pyrochlore Ca2O7Ta2, Ag-for-Ta substitution, site fraction 1/8 / optB88-vdW (remark: doubtful: it includes the strain energy of another functional's geometry) / substitutional energy 12.27 eV
ordered Ba0.5Sr0.5 in P63/mmc, hexagonal, La-for-Ba substitution, site fraction 1/18 / PET-MAD-S 1.6 (machine-learned potential) / substitutional energy 0.64 eV